Q: What does PET-OMAD-S (machine-learned potential) give for the scandium indium aluminum nitride Sc2InAlN4 (space group P2/m, No. 10)?
A: The volume is 10.8 Å³/atom.

Q: What does PET-OMAD-S (machine-learned potential) give for lanthanum copper oxysulfide (LaCuOS) (space group P4/nmm, No. 129) (-2% equibiaxial strain in (001))?
A: The energy relative to the unstrained cell is 5.038 meV/atom and the mean in-plane stress, positive in tension is -1.904 GPa.

Task: estimate the LDA result for the cobalt nickel silicide CoNi3Si8 (space group P4/mmm, No. 123) ((001)-plane biaxial strain: +2%, cell clamped out of plane).
Answer: density of states within about 0.4 eV of the Fermi level 0.246 states/eV per atom

Q: What does PBE give for Al4P3As (space group Amm2)?
A: The mean electron mass is 0.31 m_e.

Task: estimate the mBJ result for the sodium yttrium selenide NaYSe2 (space group R-3m, No. 166).
Answer: theoretical band gap 2.64 eV

Task: estimate the MACE-MPA-0 (machine-learned potential) result for the scandium yttrium nitride ScYN2 (space group P4/mmm, No. 123).
Answer: lowest optical phonon at the zone centre (negative if imaginary) -81.60 cm⁻¹

Task: estimate the rSCAN result for TaNbCo4 intermetallic (space group F-43m, No. 216) (treated as non-magnetic) (remark: doubtful: it includes the strain energy of another functional's geometry).
Answer: energy relative to the ferromagnetic start 58.79 meV per Co atom

Q: What does PBEsol give for AgNiCu2 intermetallic (space group Cm, No. 8)?
A: The density of states within about 0.2 eV of the Fermi level is 0.523 states/eV per atom and the mean Fermi velocity is 5.030 10⁵ m/s.